GGA-PBEsol run on H–Si(111) (one Si–H bond per surface Si), band of the Si-H stretch of SiH bonded to three Si (the lower in wavenumber of 2 such; 2 modes per cell) at the reacting site after the step Si-H* + Hf(NEtMe)4 → Si-Hf(NEtMe)3* + HNEtMe, simulation cell of 1.2 nm² (remark: not checked against measurements; the product may have lower forms; rough, from few k-points) finished: per-cell infrared absorption intensity summed over x and y in the surface plane = 0.0 km/mol
GGA-PBEsol run on amorphous SiO2 surface model (OH coverage = 4.1 nm⁻²), band of the Si-O stretch of O bonded to Hf and Si (mixed with the symmetric Hf-O stretch of O bonded to Hf and Si; the higher in wavenumber of 2 such; one mode per cell) at the reacting site after the step O-H* + O-HfCl3* → (O)2HfCl2* + HCl (earlier: HfCl4 binds at O-H and loses Cl as HCl), simulation cell of 1.5 nm² (remark: not checked against measurements; one small patch, and a learned potential made the glass; the product may have lower forms) finished: infrared band strength per cell for out-of-plane polarisation = 370 km/mol